Simulation summary

At the DD-PBE0 on HSE06 geometries level, an Y–Sc defect pair (Y$_\text{Zr}$–Sc$_\text{Hf}$) in ordered Hf$_{0.5}$Zr$_{0.5}$O$_2$ [Pc, No. 7] (polar orthorhombic phase, Hf and Zr in alternate (001) planes, charge -1, spin 1/2, about C1 symmetry, nucleus: Zr with 7 O at 1.99 to 2.27 Å, 3.13 Å from the atom with the most spin) (remark: this charge is never the stable one; the isotropic part lacks core polarization) shows an anisotropic component (A∥ − A$_{iso}$)/2 of the ⁹¹Zr hyperfine tensor of -0.21 MHz.
According to r2SCAN on HSE06 geometries, Cl on O's site next to interstitial O in monoclinic ZrO2 [P21/c] (charge -2, spin 1/2, on the O site with 3 Zr at a mean 2.09 Å, about C1 symmetry, nucleus: Zr with 6 O at 2.11 to 2.28 Å and 1 Cl at 2.48 Å, with the most spin) (remark: hardly checked against measurements for such a metal; the orbital term is left out, and may be large; the isotropic part lacks core polarization; in a test radical the isotropic part was over 25% off the all-electron value) has an anisotropic component (A∥ − A$_{iso}$)/2 of the ⁹¹Zr hyperfine tensor of 8.87 MHz.